Calculations on K2NiF4-type Sr2ZrO4 (-0.5% strain applied along the [110] axis) with r2SCAN meta-GGA yield an average transverse strain of 0.147 %.